Computed values

| crystal | symmetry | system | functional | remark | result |
|---|---|---|---|---|---|
| Fe4LaSr3O12 | Im-3m | neutral strontium vacancy defect (v(Sr)), calculated in a cell of 40 atoms | r²SCAN+rVV10 | - | density of states within about 0.4 eV of the Fermi energy 0.165 states/eV per atom; largest atomic spin magnetic moment 3.297 μB |
| Pd2Y3Si3 | P21/m | neutral palladium vacancy defect (v(Pd)), calculated in a cell of 32 atoms | LDA | - | density of states within about 0.4 eV of the Fermi energy 0.500 states/eV per atom |
| Ta3Nb5P8 | Cm | neutral P vacancy (site 4 of 8), 32-atom cell | rMS-RPBEl | - | density of states within about 0.4 eV of the Fermi energy 0.325 states/eV per atom |
| Pt3FeY2Ge4 | P-4m2 | - | GGA-PBEsol | - | density of states within about 0.4 eV of the Fermi energy 0.531 states/eV per atom |
| Sn3Pt4MgCa2 | P-4m2 | neutral tin antisite on the calcium site (Sn(Ca)), calculated in a cell of 30 atoms | HSE12s | - | density of states within about 0.4 eV of the Fermi energy 0.414 states/eV per atom |
| Os2LaB2 | Fddd | - | HSE12s | - | density of states within about 0.4 eV of the Fermi energy 0.323 states/eV per atom |
| MoTaGe2Si2 | Amm2 | - | r²SCAN | - | density of states within about 0.4 eV of the Fermi energy 0.272 states/eV per atom |
| Sn2Si4CGe5 | R3 | - | BEEF-vdW | - | density of states within about 0.4 eV of the Fermi energy 0.127 states/eV per atom |
| Hf2Ti3C2N3 | R-3m | substitutional tin impurity at the hafnium site (Sn(Hf)), 1 in every 8 substituted | r²SCAN+SOC | - | density of states within about 0.4 eV of the Fermi energy 0.330 states/eV per atom |
| InAl2N2As | Cm | neutral Al vacancy (site 1 of 4), 36-atom cell | GGA-PBEsol | doubtful: a label or description may not fit the structure that was computed | density of states within about 0.4 eV of the Fermi energy 0.098 states/eV per atom |
| VNbTaN3 | P3m1 | substitutional carbon impurity at the nitrogen site (C(N)) (next to 3 Nb and 3 Ta), doped with 8.33% carbon | r²SCAN | - | density of states within about 0.4 eV of the Fermi energy 0.270 states/eV per atom |
| AgCu4Pd2 | Cm | - | r²SCAN | - | density of states within about 0.4 eV of the Fermi energy 0.293 states/eV per atom; formation energy referenced to the C2/m phases of Pd2Ag5 and Pd2Cu5 44.38 meV atom⁻¹ |